1. Sr2RhGaN (strontium rhodium gallium nitride) in No. 123: optB88-vdW (remark: doubtful: it includes the strain energy of another functional's geometry) formation energy per atom -0.60 eV per atom
2. RbMoF6 (rubidium molybdenum fluoride) in No. 148: HSE06 maximum local spin moment 0.614 μ_B
3. 1T-platinum(IV) sulfide, (10-10) in-plane biaxial strain of -3%: r2SCAN+D3(BJ) lowest optical phonon frequency at Γ (imaginary shown as negative) 307.2 1/cm
4. Rb4PI in No. 166: r2SCAN average volume per atom 50.4 Å³ per atom